Simulation summary

a 4-layer stack of MoSe2 in AbA BcB CaC AbA stacking, sites lettered from the bottom, anions in capitals, doped by two symmetric gates, carriers at 300 K, atoms held fixed; DFT (LDA) (remark: not checked against measurements); fraction of the 2DEG in layer 3 from the bottom at sheet density ns = 1×10¹³ cm⁻² 0.23; fraction of the 2DEG in layer 4 from the bottom at sheet density ns = 1×10¹³ cm⁻² 0.07; fraction of the 2DEG in layer 1 from the bottom at sheet density ns = 3×10¹³ cm⁻² 0.31; fraction of the 2DEG in layer 2 from the bottom at sheet density ns = 3×10¹³ cm⁻² 0.34; fraction of the 2DEG in layer 3 from the bottom at sheet density ns = 3×10¹³ cm⁻² 0.24; fraction of the 2DEG in layer 4 from the bottom at sheet density ns = 3×10¹³ cm⁻² 0.11
AbA-BcB-CaC-AbA stacked 4-layer WS2, sites lettered from the bottom, anions in capitals, doped by two symmetric gates, carriers at 300 K, atoms held fixed; rev-vdW-DF2 with spin-orbit coupling (remark: not checked against measurements); fraction of the 2DEG in layer 3 from the bottom at sheet density ns = 1×10¹³ cm⁻² 0.22; fraction of the 2DEG in layer 4 from the bottom at sheet density ns = 1×10¹³ cm⁻² 0.08; fraction of the 2DEG in layer 1 from the bottom at sheet density ns = 3×10¹³ cm⁻² 0.34; fraction of the 2DEG in layer 2 from the bottom at sheet density ns = 3×10¹³ cm⁻² 0.28; fraction of the 2DEG in layer 3 from the bottom at sheet density ns = 3×10¹³ cm⁻² 0.22; fraction of the 2DEG in layer 4 from the bottom at sheet density ns = 3×10¹³ cm⁻² 0.16